B3 AlAs, temperature: 450 | r²SCAN+rVV10 | r2SCAN-BTE phonon thermal conductivity at 450 K, maximised over all directions: 58.66 W/(m K) | isotopically pure average lattice thermal conductivity at 450 K (r2SCAN, BTE): 58.66 W/(m K) | proportion of heat-carrying phonon scattering due to four-phonon interactions in an r2SCAN BTE calculation at 450 K: 24.4 % | mean free path above which phonons carry half of the heat at 450 K (Boltzmann transport, r²SCAN): 230.8 nm | aa component of the lattice thermal conductivity tensor at 450 K (BTE with r2SCAN force constants): 58.66 W/(m K) | lattice thermal conductivity along the b axis at 450 K (BTE, r2SCAN): 58.66 W/(m K)